HSE06@PBE run on BiSbSTe₂ [No. 160], 2D form, 3 layers finished: calculated minimum vertical band gap = 0.614 eV
SCAN run on rhombohedral Al₄C₃ (112̄0), 8.3 Å film finished: electron affinity (EA) = 3.77 eV
DFT-LDA run on Ta2O5 [Cmmm], (010) surface, 19.4 Å film finished: γ_surf = 0.91 J/m2
DFT (PBE) run on gold yttrium sulfide (AuYS₂) [No. 156], (112̄0)-oriented surface, 6.6 Å film finished: E_vac − E_VBM = 3.95 eV
rev-vdW-DF2 run on Y₂Ni₂SiTe [No. 160], substitutional Hf impurity at the Y site (site 1 of 2), 1 in 8 finished: ΔE_sub = 0.47 eV
PBEsol+U run on titanium iridium oxide (TiIrO₄) [No. 65], neutral Ti on the Ir site, 24-atom cell finished: DOS near EF (about ±0.4 eV) = 0.329 states/eV per atom
r2SCAN meta-GGA run on hafnium zirconium nitride (HfZrN₂) [No. 187], neutral missing Zr atom, 36-atom cell finished: average outward movement of the atoms coordinating the defect site = 0.099 Å, largest atomic shift in the host crystal = 0.101 Å
DFT (PBE) run on orthorhombic PtSi [Pnma] finished: Fermi-level density of states = 0.218 states/eV per atom
PET-MAD-S 1.6 (machine-learned potential) run on gallium aluminum antimonide (GaAl₄Sb₅) [No. 44] finished: volume per atom = 29.4 A^3/atom
SevenNet-l3i5 (machine-learned potential) run on scandium indium nitride (Sc₃In₂N₅) [No. 12], substitutional C impurity at the N site (site 1 of 3), 1 in 15 finished: ΔE_sub = 2.35 eV
DFT (PBEsol) run on PdCo2 [P63/mmc] finished: magnetization M = 1.35 Bohr magnetons per atom
SevenNet-0 (machine-learned potential) run on CoPtAl2 [Pmc21] (remark: doubtful: it relaxed to a cell whose proportions differ from the given one's by over 8%) finished: volume per atom = 13.5 A^3/atom
r²SCAN+D4 run on tetradymite-type Sb₂SeTe₂, 2D form, 1 layer finished: E_vac − E_VBM = 5.08 eV
DFT (PBE) run on scandium indium nitride (Sc₄InN₅) [No. 12], (1 1 0)-oriented surface, 12.1 Å film finished: E_vac − E_VBM = 3.90 eV
r2SCAN meta-GGA run on intermetallic IrCuAl₄ (112̄0) [No. 166], 6.2 Å film (remark: doubtful: it includes the strain energy of another functional's geometry) finished: γ_surf = 1.52 J/m2
DFT (PBE) run on strontianite (SrCO₃), (0 0 1)-oriented surface, 12.7 Å film (remark: doubtful) finished: calculated minimum vertical band gap = 3.615 eV